an O dangling bond (backed by one Si) with Cl in place of the O near the interface of SiO2 on Si(001) (model 2) (3.8 Å deep in a-SiO2, measured from interface 2) was studied in DFT-r2SCAN (remark: one site in one model; its depth differs with its charge; not checked against measurements), where its passivation reaction energy (negative = exothermic) with Cl2 and O2 molecules as reservoirs, EF at mid-gap of Si equals -0.11 eV.
Cl substituting for the O of an O dangling bond backed by a single Si, near the a-SiO2/monolayer MoS2 interface (1.5 Å deep in a-SiO2, measured from interface 1) was studied in r2SCAN+rVV10 (remark: one site in one model; not checked against measurements), where its passivation reaction energy (negative if exothermic) exchanging atoms with Cl2 molecules and O2 molecules (Fermi level at mid-gap of monolayer MoS2) equals -0.09 eV.